Simulation summary

formula  symmetry  system  functional  remark  result
triclinic In5AlP2As4  P1, No. 1  tin atom occupying an indium lattice site (Sn_{In}) (site 1 of 5), 1-in-15 replacement  MS1  -  calculated largest E_g near the Fermi energy 0.441 eV; calculated ε(lowest unoccupied) − ε(highest occupied) 0.000 eV
rhombohedral VRuCoSi3  R3m, No. 160  palladium atom occupying a ruthenium lattice site (Pd_{Ru}), 1-in-4 replacement  LDA  doubtful: it includes the strain energy of another functional's geometry  substitutional energy -0.06 eV
(10-10)-oriented rhombohedral Rb2AuCl surface  R-3m, No. 166  t_film = 5.4 Å  optB88-vdW  -  E_vac − E_VBM 4.70 eV
rhombohedral SrLa3Rh8  R3m, No. 160  neutral missing rhodium atom (v_{Rh}) (site 4 of 4), 36-site supercell, all Δμ = 0 relative to the elemental phases  GAM  doubtful: it includes the strain energy of another functional's geometry  energy of formation 1.97 eV
AlBP2  Pmn21  neutral P vacancy (4-fold site), 32-atom cell, from the pure elements  HSE06  doubtful: it includes the strain energy of another functional's geometry  energy of formation 2.41 eV
(110)-oriented monoclinic HgZn2S3 surface  P2_1, No. 4  t_film = 11.4 Å  HISS  -  CBM depth below vacuum 3.87 eV
ZnTiN2  Pna21  In substituting for Ti, 1 in 8  r²SCAN  -  substitutional energy 5.74 eV
(100)-oriented tetragonal RhCu2In surface  I-4m2, No. 119  t_film = 7.8 Å  GAM  -  vacuum work function 4.21 eV